Relaxed structures from a DFT study of an adlayer of Cp on Al-terminated Ni2Al3(10-11)

They can include metastable forms and reference structures, such as a clean host or a free molecule. Learned potentials proposed many of the starting structures, and made any amorphous part.

A slab (Al96C15H15Ni48), relaxed in rev-vdW-DF2 with the first 80 atoms held:
174
Lattice="14.4624 0 0 -5.5086 13.3723 0 0 0 27.5" pbc="T T F"
Al 3.022 0.398 6
Al 11.372 2.069 6
Al 5.26 3.741 6
Al -0.852 5.412 6
Al 7.498 7.084 6
Al 1.386 8.755 6
Al 9.737 10.427 6
Al 3.625 12.099 6
Al 5.679 1.039 6.108
Al 8.526 1.554 6.054
Al -0.432 2.711 6.108
Al 2.414 3.226 6.054
Al 7.918 4.382 6.108
Al 10.764 4.897 6.054
Al 1.806 6.054 6.108
Al 4.652 6.569 6.054
Al 10.156 7.725 6.108
Al -1.46 8.24 6.054
Al 4.044 9.397 6.108
Al 6.891 9.912 6.054
Al -2.068 11.068 6.108
Al 0.779 11.583 6.054
Al 6.283 12.74 6.108
Al -5.333 13.255 6.054
Ni 1.365 1.507 7.418
Ni 9.716 3.178 7.418
Ni 3.604 4.85 7.418
Ni -2.508 6.521 7.418
Ni 5.842 8.193 7.418
Ni -0.27 9.864 7.418
Ni 8.081 11.536 7.418
Ni 1.969 13.207 7.418
Ni 10.133 0.478 7.528
Ni 4.022 2.149 7.528
Ni 12.372 3.821 7.528
Ni 6.26 5.492 7.528
Ni 0.148 7.164 7.528
Ni 8.498 8.835 7.528
Ni 2.386 10.507 7.528
Ni -3.725 12.178 7.528
Al 5.819 0.945 8.839
Al -0.292 2.617 8.839
Al 8.058 4.288 8.839
Al 1.946 5.96 8.839
Al 10.296 7.631 8.839
Al 4.184 9.303 8.839
Al -1.928 10.974 8.839
Al 6.423 12.646 8.839
Al 2.973 0.43 8.892
Al 8.477 1.587 8.946
Al 11.324 2.102 8.892
Al 2.365 3.258 8.946
Al 5.212 3.773 8.892
Al 10.716 4.929 8.946
Al -0.9 5.445 8.892
Al 4.604 6.601 8.946
Al 7.45 7.116 8.892
Al -1.508 8.273 8.946
Al 1.338 8.788 8.892
Al 6.843 9.944 8.946
Al 9.689 10.459 8.892
Al 0.73 11.616 8.946
Al 3.577 12.131 8.892
Al -5.381 13.287 8.946
Ni 10.275 0.383 10.257
Ni 4.163 2.054 10.257
Ni 12.514 3.726 10.257
Ni 6.402 5.397 10.257
Ni 0.29 7.069 10.257
Ni 8.64 8.74 10.257
Ni 2.529 10.412 10.257
Ni -3.583 12.083 10.257
Ni 12.932 1.025 10.366
Ni 6.82 2.696 10.366
Ni 0.708 4.368 10.366
Ni 9.058 6.04 10.366
Ni 2.946 7.711 10.366
Ni -3.166 9.383 10.366
Ni 5.185 11.054 10.366
Ni -0.927 12.726 10.366
Al 4.728 6.535 11.634
Al -1.393 8.186 11.632
Al -5.266 13.21 11.644
Al 8.595 1.506 11.652
Al -0.344 2.639 11.748
Al 2.488 3.162 11.655
Al 8.038 4.298 11.703
Al 10.865 4.842 11.687
Al 1.932 5.98 11.697
Al 7.384 7.137 11.71
Al 1.276 8.792 11.746
Al 6.981 9.847 11.697
Al 9.642 10.504 11.736
Al 0.864 11.519 11.677
Al 3.525 12.179 11.736
Al 6.363 12.684 11.749
Al 2.932 0.447 11.816
Al 5.768 0.987 11.761
Al 11.272 2.135 11.761
Al 5.173 3.821 11.772
Al -0.926 5.484 11.758
Al 10.253 7.676 11.756
Al 4.108 9.346 11.772
Al -1.984 10.994 11.758
Ni 5.319 10.949 13.145
Ni -0.784 12.621 13.141
Ni 13.088 0.889 13.225
Ni 7 2.575 13.249
Ni 0.876 4.262 13.19
Ni 3.5 4.938 13.248
Ni 9.229 5.951 13.181
Ni -2.584 6.544 13.245
Ni 3.154 7.594 13.235
Ni 5.782 8.27 13.209
Ni -0.344 9.919 13.224
Ni 7.967 11.573 13.197
Ni 1.879 13.255 13.232
Ni 1.273 1.552 13.273
Ni 9.623 3.27 13.257
Ni -2.95 9.227 13.262
Al 7.597 7.266 14.341
Al -1.051 7.982 14.349
Al 8.854 1.327 14.385
Al 11.395 2.119 14.439
Al 2.649 3.074 14.426
Al 7.789 4.506 14.43
Al -0.923 5.288 14.439
Al 1.641 6.186 14.416
Al 5.038 6.354 14.361
Al 1.522 8.932 14.393
Al 9.681 10.323 14.38
Al 3.542 11.98 14.43
Al -5.062 12.996 14.382
Al -0.437 2.68 14.536
Al 5.216 3.678 14.457
Al 3.015 0.4 14.609
Al 5.728 0.985 14.615
Al 10.842 4.824 14.631
Al 10.226 7.678 14.622
Al -2.048 11.04 14.6
Al 0.877 11.512 14.566
Al 6.274 12.706 14.619
Al 4.189 9.318 14.682
Al 7.004 9.887 14.688
C 5.202 0.417 16.547
C 6.238 10.405 16.506
C -1.685 11.723 16.531
C 6.069 11.956 16.549
C -1.782 13.283 16.468
C 4.795 9.831 16.602
C 10.55 5.383 16.783
C 10.418 6.836 16.848
C -0.267 11.442 16.842
C 4.656 12.165 16.945
C 0.493 12.591 16.855
H 11.258 7.511 17.026
C 3.954 10.988 16.978
H 9.024 3.783 17.141
C 9.252 4.846 17.057
H 11.475 4.867 17.055
H 0.114 10.452 17.108
H 1.55 12.627 17.13
H 5.378 1.262 17.228
C 9.064 7.121 17.162
H -2.393 11.239 17.222
H 6.792 12.477 17.198
H 4.242 13.141 17.21
H 3.115 0.311 17.294
C 8.35 5.905 17.253
H 8.645 8.116 17.302
H 4.682 8.955 17.261
H 2.907 10.894 17.272
H 7.283 5.808 17.447
H 6.861 10.057 17.35

A slab (Al96C15H15Ni48), relaxed in rev-vdW-DF2 with the first 80 atoms held:
174
Lattice="14.4624 0 0 -5.5086 13.3723 0 0 0 27.5" pbc="T T F"
Al 3.022 0.398 6
Al 11.372 2.069 6
Al 5.26 3.741 6
Al -0.852 5.412 6
Al 7.498 7.084 6
Al 1.386 8.755 6
Al 9.737 10.427 6
Al 3.625 12.099 6
Al 5.679 1.039 6.108
Al 8.526 1.554 6.054
Al -0.432 2.711 6.108
Al 2.414 3.226 6.054
Al 7.918 4.382 6.108
Al 10.764 4.897 6.054
Al 1.806 6.054 6.108
Al 4.652 6.569 6.054
Al 10.156 7.725 6.108
Al -1.46 8.24 6.054
Al 4.044 9.397 6.108
Al 6.891 9.912 6.054
Al -2.068 11.068 6.108
Al 0.779 11.583 6.054
Al 6.283 12.74 6.108
Al -5.333 13.255 6.054
Ni 1.365 1.507 7.418
Ni 9.716 3.178 7.418
Ni 3.604 4.85 7.418
Ni -2.508 6.521 7.418
Ni 5.842 8.193 7.418
Ni -0.27 9.864 7.418
Ni 8.081 11.536 7.418
Ni 1.969 13.207 7.418
Ni 10.133 0.478 7.528
Ni 4.022 2.149 7.528
Ni 12.372 3.821 7.528
Ni 6.26 5.492 7.528
Ni 0.148 7.164 7.528
Ni 8.498 8.835 7.528
Ni 2.386 10.507 7.528
Ni -3.725 12.178 7.528
Al 5.819 0.945 8.839
Al -0.292 2.617 8.839
Al 8.058 4.288 8.839
Al 1.946 5.96 8.839
Al 10.296 7.631 8.839
Al 4.184 9.303 8.839
Al -1.928 10.974 8.839
Al 6.423 12.646 8.839
Al 2.973 0.43 8.892
Al 8.477 1.587 8.946
Al 11.324 2.102 8.892
Al 2.365 3.258 8.946
Al 5.212 3.773 8.892
Al 10.716 4.929 8.946
Al -0.9 5.445 8.892
Al 4.604 6.601 8.946
Al 7.45 7.116 8.892
Al -1.508 8.273 8.946
Al 1.338 8.788 8.892
Al 6.843 9.944 8.946
Al 9.689 10.459 8.892
Al 0.73 11.616 8.946
Al 3.577 12.131 8.892
Al -5.381 13.287 8.946
Ni 10.275 0.383 10.257
Ni 4.163 2.054 10.257
Ni 12.514 3.726 10.257
Ni 6.402 5.397 10.257
Ni 0.29 7.069 10.257
Ni 8.64 8.74 10.257
Ni 2.529 10.412 10.257
Ni -3.583 12.083 10.257
Ni 12.932 1.025 10.366
Ni 6.82 2.696 10.366
Ni 0.708 4.368 10.366
Ni 9.058 6.04 10.366
Ni 2.946 7.711 10.366
Ni -3.166 9.383 10.366
Ni 5.185 11.054 10.366
Ni -0.927 12.726 10.366
Al 8.588 1.491 11.64
Al 10.853 4.863 11.649
Al 4.732 6.535 11.631
Al -1.394 8.183 11.637
Al -5.259 13.215 11.647
Al 11.264 2.14 11.749
Al 2.496 3.156 11.675
Al 5.175 3.832 11.737
Al 8.028 4.302 11.692
Al 1.904 6.003 11.748
Al 10.254 7.668 11.743
Al 1.277 8.815 11.728
Al 6.98 9.839 11.699
Al 9.638 10.498 11.737
Al -1.982 11.011 11.733
Al 0.872 11.533 11.664
Al 3.531 12.172 11.737
Al 2.929 0.445 11.807
Al 5.76 0.992 11.759
Al -0.351 2.643 11.767
Al -0.932 5.471 11.82
Al 7.407 7.127 11.759
Al 4.119 9.334 11.776
Al 6.369 12.685 11.757
Ni 0.857 4.276 13.138
Ni 5.319 10.947 13.142
Ni -0.769 12.627 13.13
Ni 13.098 0.896 13.243
Ni 1.289 1.564 13.243
Ni 7 2.566 13.216
Ni 9.59 3.253 13.218
Ni 3.516 4.909 13.21
Ni 9.225 5.924 13.187
Ni 3.157 7.581 13.238
Ni 5.801 8.254 13.23
Ni -2.97 9.278 13.203
Ni -0.354 9.947 13.183
Ni 7.972 11.566 13.205
Ni 1.884 13.243 13.224
Ni -2.592 6.581 13.273
Al 5.02 6.321 14.349
Al 8.835 1.329 14.379
Al 11.379 2.084 14.422
Al 5.147 3.586 14.383
Al 7.743 4.482 14.416
Al 11.004 4.71 14.411
Al 7.579 7.196 14.439
Al -1.118 8.073 14.372
Al 1.462 8.852 14.371
Al 9.712 10.399 14.396
Al 3.554 11.986 14.434
Al -5.052 13.038 14.377
Al 10.171 7.753 14.521
Al 0.898 11.477 14.549
Al 3.05 0.475 14.582
Al 5.761 0.964 14.617
Al -0.366 2.663 14.622
Al 2.526 3.157 14.552
Al -0.86 5.404 14.612
Al 1.834 6.056 14.588
Al -2.047 11.079 14.57
Al 6.298 12.697 14.626
Al 4.162 9.305 14.671
Al 7.001 9.87 14.686
C -1.769 13.303 16.448
C 5.219 0.42 16.547
C -0.003 3.385 16.539
C -0.128 4.94 16.469
C 1.337 5.475 16.531
C 6.23 10.393 16.503
C -1.684 11.741 16.499
C 4.785 9.828 16.591
C 6.07 11.942 16.553
C 1.426 3.131 16.827
C 2.162 4.296 16.839
C -0.271 11.446 16.823
C 4.657 12.16 16.942
C 0.496 12.589 16.865
C 3.949 10.986 16.968
H 1.83 2.152 17.099
H 3.224 4.343 17.096
H 0.097 10.451 17.087
H 1.55 12.617 17.149
H 5.399 1.271 17.221
H -0.689 2.892 17.244
H 1.503 6.332 17.202
H 4.666 8.947 17.242
H -2.401 11.261 17.183
H 6.796 12.457 17.203
H 4.248 13.138 17.209
H 3.135 0.318 17.287
H -0.74 5.338 17.296
H 6.854 10.03 17.337
H 2.9 10.897 17.258

A slab (Al96C20H20Ni48), relaxed in rev-vdW-DF2 with the first 80 atoms held:
184
Lattice="14.4624 0 0 -5.5086 13.3723 0 0 0 27.5" pbc="T T F"
Al 3.022 0.398 6
Al 11.372 2.069 6
Al 5.26 3.741 6
Al -0.852 5.412 6
Al 7.498 7.084 6
Al 1.386 8.755 6
Al 9.737 10.427 6
Al 3.625 12.099 6
Al 5.679 1.039 6.108
Al 8.526 1.554 6.054
Al -0.432 2.711 6.108
Al 2.414 3.226 6.054
Al 7.918 4.382 6.108
Al 10.764 4.897 6.054
Al 1.806 6.054 6.108
Al 4.652 6.569 6.054
Al 10.156 7.725 6.108
Al -1.46 8.24 6.054
Al 4.044 9.397 6.108
Al 6.891 9.912 6.054
Al -2.068 11.068 6.108
Al 0.779 11.583 6.054
Al 6.283 12.74 6.108
Al -5.333 13.255 6.054
Ni 1.365 1.507 7.418
Ni 9.716 3.178 7.418
Ni 3.604 4.85 7.418
Ni -2.508 6.521 7.418
Ni 5.842 8.193 7.418
Ni -0.27 9.864 7.418
Ni 8.081 11.536 7.418
Ni 1.969 13.207 7.418
Ni 10.133 0.478 7.528
Ni 4.022 2.149 7.528
Ni 12.372 3.821 7.528
Ni 6.26 5.492 7.528
Ni 0.148 7.164 7.528
Ni 8.498 8.835 7.528
Ni 2.386 10.507 7.528
Ni -3.725 12.178 7.528
Al 5.819 0.945 8.839
Al -0.292 2.617 8.839
Al 8.058 4.288 8.839
Al 1.946 5.96 8.839
Al 10.296 7.631 8.839
Al 4.184 9.303 8.839
Al -1.928 10.974 8.839
Al 6.423 12.646 8.839
Al 2.973 0.43 8.892
Al 8.477 1.587 8.946
Al 11.324 2.102 8.892
Al 2.365 3.258 8.946
Al 5.212 3.773 8.892
Al 10.716 4.929 8.946
Al -0.9 5.445 8.892
Al 4.604 6.601 8.946
Al 7.45 7.116 8.892
Al -1.508 8.273 8.946
Al 1.338 8.788 8.892
Al 6.843 9.944 8.946
Al 9.689 10.459 8.892
Al 0.73 11.616 8.946
Al 3.577 12.131 8.892
Al -5.381 13.287 8.946
Ni 10.275 0.383 10.257
Ni 4.163 2.054 10.257
Ni 12.514 3.726 10.257
Ni 6.402 5.397 10.257
Ni 0.29 7.069 10.257
Ni 8.64 8.74 10.257
Ni 2.529 10.412 10.257
Ni -3.583 12.083 10.257
Ni 12.932 1.025 10.366
Ni 6.82 2.696 10.366
Ni 0.708 4.368 10.366
Ni 9.058 6.04 10.366
Ni 2.946 7.711 10.366
Ni -3.166 9.383 10.366
Ni 5.185 11.054 10.366
Ni -0.927 12.726 10.366
Al 8.583 1.505 11.637
Al 4.72 6.535 11.637
Al -1.403 8.191 11.637
Al -5.266 13.221 11.637
Al 2.906 0.453 11.736
Al 11.253 2.124 11.731
Al 2.503 3.157 11.71
Al 5.164 3.83 11.731
Al 10.862 4.841 11.71
Al -0.947 5.498 11.736
Al 7.383 7.139 11.736
Al 1.268 8.81 11.731
Al 6.98 9.843 11.71
Al 9.641 10.516 11.731
Al 0.876 11.527 11.71
Al 3.53 12.184 11.736
Al 5.762 1.003 11.778
Al -0.367 2.649 11.779
Al 7.997 4.321 11.751
Al 1.893 6.004 11.751
Al 10.239 7.689 11.779
Al 4.109 9.335 11.779
Al -1.988 11.007 11.752
Al 6.37 12.69 11.751
Ni 0.837 4.271 13.13
Ni 9.197 5.958 13.13
Ni 5.314 10.958 13.13
Ni -0.788 12.644 13.13
Ni 13.121 0.888 13.239
Ni 1.3 1.575 13.223
Ni 7.018 2.574 13.239
Ni 9.626 3.258 13.196
Ni 3.496 4.903 13.196
Ni -2.595 6.556 13.223
Ni 3.135 7.575 13.239
Ni 5.777 8.261 13.223
Ni -2.967 9.261 13.239
Ni -0.36 9.944 13.196
Ni 7.974 11.589 13.196
Ni 1.882 13.242 13.223
Al 8.9 1.32 14.339
Al 5.013 6.312 14.339
Al -1.086 8.006 14.339
Al -4.973 12.998 14.339
Al 3.106 0.544 14.426
Al 11.454 2.197 14.368
Al 5.173 3.616 14.368
Al -0.954 5.281 14.426
Al 7.582 7.23 14.426
Al 1.468 8.883 14.368
Al 9.65 10.303 14.368
Al 3.524 11.968 14.426
Al 7.917 4.401 14.595
Al 1.79 6.047 14.595
Al -2.068 11.088 14.596
Al 6.267 12.734 14.595
Al 5.809 0.968 14.671
Al -0.319 2.619 14.671
Al 2.505 3.205 14.684
Al 10.819 4.821 14.683
Al 10.286 7.655 14.671
Al 4.158 9.306 14.672
Al 6.982 9.891 14.684
Al 0.834 11.507 14.683
C 1.714 3.752 16.496
C 8.525 4.886 16.534
C 1.576 5.301 16.535
C 10.012 5.343 16.496
C 6.191 10.439 16.496
C -1.46 11.574 16.534
C 0.027 12.028 16.496
C 6.055 11.988 16.535
C 5.497 0.206 16.586
C 0.263 3.205 16.585
C 9.971 6.893 16.586
C 4.739 9.893 16.584
C 4.092 0.531 16.925
C -0.567 4.386 16.921
C 0.168 5.544 16.907
C 7.769 6.099 16.906
C 8.566 7.216 16.924
C 3.91 11.075 16.92
C 4.647 12.233 16.907
C -2.215 12.787 16.907
H 3.748 1.531 17.199
H 8.323 4.01 17.171
H -1.623 4.33 17.195
H 2.312 5.819 17.169
H 6.705 6.098 17.154
H -0.232 6.53 17.154
H 8.22 8.215 17.198
H -1.662 10.698 17.171
H 2.855 11.02 17.195
H 6.792 12.505 17.169
H -3.279 12.787 17.154
H 4.249 13.219 17.154
H 6.242 0.654 17.263
H 0.128 2.349 17.265
H 2.328 3.393 17.342
H 10.576 4.909 17.341
H 10.715 7.341 17.263
H 4.603 9.038 17.266
H 6.804 10.079 17.342
H 0.591 11.594 17.341

A slab (Al96C20H20Ni48), relaxed in rev-vdW-DF2 with the first 80 atoms held:
184
Lattice="14.4624 0 0 -5.5086 13.3723 0 0 0 27.5" pbc="T T F"
Al 3.022 0.398 6
Al 11.372 2.069 6
Al 5.26 3.741 6
Al -0.852 5.412 6
Al 7.498 7.084 6
Al 1.386 8.755 6
Al 9.737 10.427 6
Al 3.625 12.099 6
Al 5.679 1.039 6.108
Al 8.526 1.554 6.054
Al -0.432 2.711 6.108
Al 2.414 3.226 6.054
Al 7.918 4.382 6.108
Al 10.764 4.897 6.054
Al 1.806 6.054 6.108
Al 4.652 6.569 6.054
Al 10.156 7.725 6.108
Al -1.46 8.24 6.054
Al 4.044 9.397 6.108
Al 6.891 9.912 6.054
Al -2.068 11.068 6.108
Al 0.779 11.583 6.054
Al 6.283 12.74 6.108
Al -5.333 13.255 6.054
Ni 1.365 1.507 7.418
Ni 9.716 3.178 7.418
Ni 3.604 4.85 7.418
Ni -2.508 6.521 7.418
Ni 5.842 8.193 7.418
Ni -0.27 9.864 7.418
Ni 8.081 11.536 7.418
Ni 1.969 13.207 7.418
Ni 10.133 0.478 7.528
Ni 4.022 2.149 7.528
Ni 12.372 3.821 7.528
Ni 6.26 5.492 7.528
Ni 0.148 7.164 7.528
Ni 8.498 8.835 7.528
Ni 2.386 10.507 7.528
Ni -3.725 12.178 7.528
Al 5.819 0.945 8.839
Al -0.292 2.617 8.839
Al 8.058 4.288 8.839
Al 1.946 5.96 8.839
Al 10.296 7.631 8.839
Al 4.184 9.303 8.839
Al -1.928 10.974 8.839
Al 6.423 12.646 8.839
Al 2.973 0.43 8.892
Al 8.477 1.587 8.946
Al 11.324 2.102 8.892
Al 2.365 3.258 8.946
Al 5.212 3.773 8.892
Al 10.716 4.929 8.946
Al -0.9 5.445 8.892
Al 4.604 6.601 8.946
Al 7.45 7.116 8.892
Al -1.508 8.273 8.946
Al 1.338 8.788 8.892
Al 6.843 9.944 8.946
Al 9.689 10.459 8.892
Al 0.73 11.616 8.946
Al 3.577 12.131 8.892
Al -5.381 13.287 8.946
Ni 10.275 0.383 10.257
Ni 4.163 2.054 10.257
Ni 12.514 3.726 10.257
Ni 6.402 5.397 10.257
Ni 0.29 7.069 10.257
Ni 8.64 8.74 10.257
Ni 2.529 10.412 10.257
Ni -3.583 12.083 10.257
Ni 12.932 1.025 10.366
Ni 6.82 2.696 10.366
Ni 0.708 4.368 10.366
Ni 9.058 6.04 10.366
Ni 2.946 7.711 10.366
Ni -3.166 9.383 10.366
Ni 5.185 11.054 10.366
Ni -0.927 12.726 10.366
Al 8.59 1.499 11.649
Al 4.719 6.53 11.633
Al -1.393 8.2 11.638
Al -5.272 13.209 11.647
Al 2.904 0.459 11.748
Al -0.337 2.636 11.733
Al 2.508 3.17 11.691
Al 5.184 3.833 11.748
Al 8.042 4.294 11.697
Al 10.855 4.838 11.689
Al -0.952 5.494 11.714
Al 1.908 5.998 11.737
Al 7.38 7.13 11.717
Al 1.271 8.808 11.733
Al 6.983 9.844 11.708
Al 9.644 10.505 11.744
Al 0.871 11.526 11.71
Al 3.529 12.18 11.735
Al 5.759 0.997 11.779
Al 11.274 2.131 11.775
Al 10.243 7.684 11.757
Al 4.103 9.334 11.783
Al -1.991 11.007 11.761
Al 6.366 12.681 11.754
Ni 5.317 10.944 13.14
Ni -0.796 12.644 13.148
Ni 13.096 0.885 13.238
Ni 7.009 2.567 13.244
Ni 0.862 4.278 13.186
Ni 3.507 4.908 13.216
Ni 9.23 5.953 13.188
Ni -2.596 6.568 13.218
Ni 5.777 8.258 13.217
Ni -0.352 9.941 13.204
Ni 7.976 11.584 13.213
Ni 1.879 13.236 13.226
Ni 1.281 1.582 13.27
Ni 9.613 3.27 13.267
Ni 3.154 7.558 13.265
Ni -2.96 9.245 13.268
Al 5.064 6.294 14.341
Al 8.864 1.301 14.368
Al 5.154 3.575 14.39
Al 7.737 4.521 14.403
Al -0.92 5.34 14.363
Al 7.602 7.273 14.351
Al -1.062 8.016 14.354
Al 1.494 8.895 14.371
Al 9.669 10.317 14.392
Al 3.517 11.946 14.421
Al -4.992 13 14.368
Al 3.094 0.53 14.455
Al 11.395 2.127 14.453
Al -0.46 2.709 14.498
Al 2.506 3.195 14.608
Al 10.864 4.825 14.62
Al 1.752 6.082 14.573
Al 10.236 7.677 14.632
Al -2.053 11.079 14.616
Al 6.257 12.709 14.612
Al 5.81 0.941 14.689
Al 4.168 9.3 14.684
Al 6.986 9.892 14.699
Al 0.839 11.5 14.688
C 6.202 10.415 16.514
C 0.041 12.014 16.503
C 6.05 11.965 16.549
C 5.504 0.196 16.605
C 4.752 9.856 16.6
C -1.447 11.551 16.551
C 2.358 4.093 16.807
C 1.933 5.487 16.772
C 10.653 5.476 16.785
C 10.481 6.927 16.824
H 3.397 3.789 16.936
C 3.914 11.03 16.94
C 4.637 12.195 16.921
C -2.202 12.759 16.947
C 4.1 0.504 16.968
H 11.605 4.991 17.014
H 2.619 6.314 16.982
H 11.303 7.625 17.003
C 1.23 3.31 17.148
C 9.386 4.905 17.103
C 0.551 5.492 17.148
H 9.187 3.836 17.188
C 9.125 7.173 17.177
H -1.636 10.675 17.194
H 2.858 10.965 17.21
H 6.778 12.488 17.191
H -3.263 12.749 17.208
H 4.227 13.177 17.168
H 6.25 0.637 17.287
H 3.757 1.496 17.271
H 1.227 2.228 17.286
C 0.119 4.171 17.326
C 8.454 5.94 17.303
H -0.058 6.388 17.264
H 8.679 8.157 17.312
H 4.625 8.998 17.28
H 0.609 11.582 17.347
H 6.816 10.061 17.361
H 7.394 5.811 17.519
H -0.89 3.852 17.581

A slab (Al96C20H20Ni48), relaxed in rev-vdW-DF2 with the first 80 atoms held:
184
Lattice="14.4624 0 0 -5.5086 13.3723 0 0 0 27.5" pbc="T T F"
Al 3.022 0.398 6
Al 11.372 2.069 6
Al 5.26 3.741 6
Al -0.852 5.412 6
Al 7.498 7.084 6
Al 1.386 8.755 6
Al 9.737 10.427 6
Al 3.625 12.099 6
Al 5.679 1.039 6.108
Al 8.526 1.554 6.054
Al -0.432 2.711 6.108
Al 2.414 3.226 6.054
Al 7.918 4.382 6.108
Al 10.764 4.897 6.054
Al 1.806 6.054 6.108
Al 4.652 6.569 6.054
Al 10.156 7.725 6.108
Al -1.46 8.24 6.054
Al 4.044 9.397 6.108
Al 6.891 9.912 6.054
Al -2.068 11.068 6.108
Al 0.779 11.583 6.054
Al 6.283 12.74 6.108
Al -5.333 13.255 6.054
Ni 1.365 1.507 7.418
Ni 9.716 3.178 7.418
Ni 3.604 4.85 7.418
Ni -2.508 6.521 7.418
Ni 5.842 8.193 7.418
Ni -0.27 9.864 7.418
Ni 8.081 11.536 7.418
Ni 1.969 13.207 7.418
Ni 10.133 0.478 7.528
Ni 4.022 2.149 7.528
Ni 12.372 3.821 7.528
Ni 6.26 5.492 7.528
Ni 0.148 7.164 7.528
Ni 8.498 8.835 7.528
Ni 2.386 10.507 7.528
Ni -3.725 12.178 7.528
Al 5.819 0.945 8.839
Al -0.292 2.617 8.839
Al 8.058 4.288 8.839
Al 1.946 5.96 8.839
Al 10.296 7.631 8.839
Al 4.184 9.303 8.839
Al -1.928 10.974 8.839
Al 6.423 12.646 8.839
Al 2.973 0.43 8.892
Al 8.477 1.587 8.946
Al 11.324 2.102 8.892
Al 2.365 3.258 8.946
Al 5.212 3.773 8.892
Al 10.716 4.929 8.946
Al -0.9 5.445 8.892
Al 4.604 6.601 8.946
Al 7.45 7.116 8.892
Al -1.508 8.273 8.946
Al 1.338 8.788 8.892
Al 6.843 9.944 8.946
Al 9.689 10.459 8.892
Al 0.73 11.616 8.946
Al 3.577 12.131 8.892
Al -5.381 13.287 8.946
Ni 10.275 0.383 10.257
Ni 4.163 2.054 10.257
Ni 12.514 3.726 10.257
Ni 6.402 5.397 10.257
Ni 0.29 7.069 10.257
Ni 8.64 8.74 10.257
Ni 2.529 10.412 10.257
Ni -3.583 12.083 10.257
Ni 12.932 1.025 10.366
Ni 6.82 2.696 10.366
Ni 0.708 4.368 10.366
Ni 9.058 6.04 10.366
Ni 2.946 7.711 10.366
Ni -3.166 9.383 10.366
Ni 5.185 11.054 10.366
Ni -0.927 12.726 10.366
Al 8.592 1.509 11.637
Al 4.72 6.538 11.637
Al -1.401 8.186 11.636
Al -5.256 13.23 11.636
Al 11.258 2.126 11.733
Al 2.496 3.146 11.707
Al 5.157 3.832 11.721
Al 7.998 4.324 11.75
Al 10.861 4.84 11.707
Al -0.948 5.495 11.734
Al 1.89 6.005 11.749
Al 7.382 7.14 11.734
Al 1.275 8.812 11.739
Al 6.975 9.842 11.705
Al 9.636 10.521 11.721
Al -1.985 11.003 11.745
Al 0.87 11.528 11.673
Al 3.528 12.18 11.737
Al 6.367 12.69 11.748
Al 2.93 0.441 11.803
Al 5.769 0.998 11.763
Al -0.363 2.646 11.779
Al 10.238 7.688 11.777
Al 4.109 9.335 11.777
Ni 0.837 4.271 13.13
Ni 9.196 5.958 13.13
Ni 5.31 10.957 13.135
Ni -0.77 12.63 13.124
Ni 13.109 0.889 13.23
Ni 1.302 1.566 13.231
Ni 7.02 2.578 13.226
Ni 9.63 3.264 13.194
Ni 3.492 4.912 13.185
Ni -2.599 6.549 13.22
Ni 3.132 7.579 13.244
Ni 5.776 8.261 13.221
Ni -2.964 9.256 13.235
Ni -0.362 9.934 13.202
Ni 7.963 11.585 13.187
Ni 1.887 13.254 13.228
Al 8.898 1.342 14.35
Al 5.004 6.321 14.34
Al -1.099 7.992 14.344
Al -5.013 13.003 14.342
Al 11.458 2.205 14.369
Al 5.173 3.639 14.355
Al -0.961 5.265 14.42
Al 7.579 7.225 14.424
Al 1.453 8.849 14.389
Al 9.649 10.308 14.354
Al 3.55 11.996 14.437
Al 0.888 11.485 14.549
Al 3.062 0.501 14.562
Al 5.766 0.999 14.611
Al 7.916 4.399 14.594
Al 1.789 6.035 14.601
Al -2.082 11.089 14.568
Al 6.276 12.733 14.604
Al -0.309 2.607 14.675
Al 2.509 3.202 14.667
Al 10.814 4.825 14.687
Al 10.284 7.659 14.667
Al 4.158 9.309 14.67
Al 6.987 9.885 14.676
C -1.78 13.344 16.438
C 5.203 0.456 16.548
C 1.726 3.731 16.496
C 8.518 4.895 16.532
C 1.586 5.276 16.545
C 10.006 5.351 16.496
C 6.209 10.428 16.49
C -1.704 11.785 16.495
C 6.047 11.977 16.536
C 0.281 3.182 16.594
C 9.966 6.902 16.581
C 4.767 9.858 16.589
C -0.29 11.483 16.812
C -0.552 4.355 16.934
C 0.178 5.517 16.917
C 7.762 6.111 16.897
C 8.56 7.227 16.915
C 4.634 12.193 16.924
C 0.477 12.628 16.861
C 3.929 11.017 16.958
H 6.697 6.112 17.144
H 0.075 10.487 17.076
H 1.532 12.653 17.145
H 3.102 0.381 17.249
H 5.385 1.313 17.214
H 8.315 4.024 17.177
H -1.609 4.295 17.205
H 2.326 5.796 17.173
H -0.225 6.503 17.16
H 8.215 8.227 17.186
H 4.653 8.983 17.249
H 2.881 10.926 17.249
H -2.421 11.309 17.181
H 6.772 12.495 17.184
H 4.223 13.17 17.186
H 0.151 2.315 17.261
H 2.362 3.355 17.317
H 10.568 4.92 17.344
H 10.708 7.352 17.261
H 6.832 10.079 17.333
